DFT results

Q: What does PBEsol on rescaled r2SCAN geometries give for a free-standing 1.2 nm diameter [10-10] nanowire of MoP (P-6m2) (44 atoms per repeat, as Mo22P22, 300 K, current along the wire) (remark: not checked against measurements; functionals differ widely on its moments; the k-mesh may miscount a channel)?
A: The ballistic conductance G_b with E_F shifted by -0.2 eV is 4.38 G₀, the ballistic conductance G_b with E_F shifted by -0.1 eV is 3.98 G₀, the ballistic conductance G_b with E_F shifted by +0.1 eV is 3.32 G₀ and the ballistic conductance G_b with E_F shifted by +0.2 eV is 3.11 G₀.

Task: estimate the PBEsol + non-self-consistent spin-orbit coupling on rescaled r2SCAN geometries result for a free-standing 1.26 nm diameter [100] nanowire of WSi2 (I4/mmm) (30 atoms per repeat, as W10Si20, 300 K, current along the wire) (remark: not checked against measurements).
Answer: ballistic conductance G_b with E_F shifted by -0.2 eV 7.06 G₀, ballistic conductance G_b with E_F shifted by -0.1 eV 5.55 G₀, ballistic conductance G_b with E_F shifted by +0.1 eV 5.73 G₀ and ballistic conductance G_b with E_F shifted by +0.2 eV 6.68 G₀

Q: What does RPBE on rescaled r2SCAN geometries give for a free-standing wire, 0.78 nm across and running along [110], of niobium phosphide (NbP) (I41md, no. 109) (14 atoms/cell, cell formula Nb7P7, 300 K, I ∥ wire axis) (remark: not checked against measurements)?
A: The ballistic conductance G_b with E_F shifted by -0.2 eV is 5.09 G₀, the ballistic conductance G_b with E_F shifted by -0.1 eV is 3.86 G₀, the ballistic conductance G_b with E_F shifted by +0.1 eV is 3.79 G₀ and the ballistic conductance G_b with E_F shifted by +0.2 eV is 3.23 G₀.

Task: estimate the PBEsol on rescaled r2SCAN geometries result for a free-standing 1.04 nm diameter [110] nanowire of Au (Fm-3m) (14 atoms per repeat, 300 K, current along the wire) (remark: not checked against measurements).
Answer: ballistic conductance G_b with E_F shifted by -0.2 eV 10.2 G₀, ballistic conductance G_b with E_F shifted by -0.1 eV 11.0 G₀, ballistic conductance G_b with E_F shifted by +0.1 eV 11.5 G₀ and ballistic conductance G_b with E_F shifted by +0.2 eV 11.6 G₀

Task: estimate the RPBE on rescaled r2SCAN geometries result for a free-standing wire, 0.8 nm across and running along [110], of IrAl (Pm-3m, no. 221) (16 atoms/cell, cell formula Al8Ir8, 300 K, I ∥ wire axis) (remark: not checked against measurements).
Answer: ballistic conductance G_b with E_F shifted by -0.2 eV 4.02 G₀, ballistic conductance G_b with E_F shifted by -0.1 eV 4.01 G₀, ballistic conductance G_b with E_F shifted by +0.1 eV 5.05 G₀ and ballistic conductance G_b with E_F shifted by +0.2 eV 6.38 G₀

Q: What does PBEsol on rescaled r2SCAN geometries give for a free-standing wire, 1.32 nm across and running along [110], of cobalt disilicide (CoSi2) (Fm-3m, no. 225) (41 atoms/cell, cell formula Co14Si27, 300 K, I ∥ wire axis) (remark: not checked against measurements; functionals differ widely on its moments; its moments gain little, and may vanish with more k-points)?
A: The ballistic conductance G_b with E_F shifted by -0.2 eV is 11.2 G₀, the ballistic conductance G_b with E_F shifted by -0.1 eV is 10.5 G₀, the ballistic conductance G_b with E_F shifted by +0.1 eV is 10.5 G₀ and the ballistic conductance G_b with E_F shifted by +0.2 eV is 10.9 G₀.

Q: What does DFT-PBEsol give for a free-standing wire, 1.01 nm across and running along [100], of platinum (Pt) (Fm-3m, no. 225) (21 atoms/cell, 300 K, I ∥ wire axis) (remark: not checked against measurements)?
A: The ballistic Landauer conductance is 12.6 G₀, the G_ballistic/A is 1.21 ×10¹⁵ S/m², the ballistic conductance per area normalized to the bulk value is 0.555 and the fraction of bulk conductivity at the same constant scattering time is 0.303.

Task: estimate the RPBE on rescaled r2SCAN geometries result for a free-standing 0.43 nm diameter [111] nanowire of RuSi (Pm-3m) (6 atoms per repeat, as Ru3Si3, 300 K, current along the wire) (remark: not checked against measurements).
Answer: ballistic Landauer conductance 2.26 G₀, G_ballistic/A 1.17 ×10¹⁵ S/m², ballistic conductance per area normalized to the bulk value 2.62, fraction of bulk conductivity at the same constant scattering time 1.28 and majority-spin ballistic conductance fraction G_maj/(G_maj + G_min) 44 %